InGaO<sub>3</sub> (indium gallium oxide) in Cm, +3% uniaxial deformation along [010], cell otherwise fixed by PBE+D3 -> harmonic mean of the directional hole effective masses 3.124 m_0, elastic strain energy 7.706 meV per atom, uniaxial tensile stress (negative in compression) 6.382 GPa
ZrMo<sub>2</sub> Laves phase, -1.6% strain applied along the [110] axis by DFT (LDA) -> mean density of states in a window of roughly ±0.2 eV centred on E<sub>F</sub> 0.560 states/eV per atom